First-principles data

hydroxylated (101) face of α-cristobalite SiO2 with 4.9 OH nm⁻² present as single silanols, band of the rock of CH3 bonded to N (the 2nd highest in wavenumber of 3 such; 3 modes per cell) at the reacting site after the step Ge-O-H* + Hf(NMe2)4 → Ge-O-Hf(NMe2)3* + HNMe2 (earlier: GeCl4 binds at O-H and loses Cl as HCl, then H2O replaces the grafted group's Cl with OH, releasing HCl (three times)), cell area 1.6 nm²
functional: DFT-PBEsol
remark: not checked against measurements; the product may have lower forms; rough, from few k-points
total in-plane IR intensity per cell (both components added): 6.6 km/mol